| formula | system | functional | remark | result |
|---|---|---|---|---|
| reactant complex of the gas-phase reaction Hf(CH3O)(MeCp)2(CH3) + cyclo[OSiH2OSiH2] → Hf(OSiH2OSiH2OCH3)(MeCp)2(CH3) | singlet; second reactant: a molecular model of a siloxane ring of two Si; surface modeled: silica | r²SCAN-D4//ωB97X-D3(BJ) | not checked against measurements | enthalpy at 298 K relative to the separated reactants -33.9 kJ/mol |
| adsorbate-free Ta(110) surface | ordered monolayer of the phosphonic acid C6H7O3P (R-PO(OH)2 → RPO3H* + ½ H2, R = phenyl), surface density 4.35 molecules per nm², 2 in each cell | optB88-vdW on rev-vdW-DF2 geometries | this kind of calculation missed its lab check; such changes were mostly too negative; noisy by about 0.05 eV | change in work function on coating -2.75 eV |